Simulation summary

formula & symmetry & method & E$_f$ [eV/atom] \\
\hline
rhombohedral Sr$_2$LaSc$_3$Sn$_2$O$_{12}$ & R3 & MACE-MPA-0 (machine-learned potential) & -3.00 \\